Calculations on the etch step H(g) → H (on the site's own Si), with the surface's Ge-Si parted (the first reaction of H• near the Si-Si dimer bond of (*Ge)2(*SiH)SiH; Ge in place of two of the site's Si neighbours) on (2×1) Si(100) with H on every dimer atom, one each (cell area 1.18 nm²) with r2SCAN+rVV10 yield a length of the new Si-H bond in the product of 1.50 Å.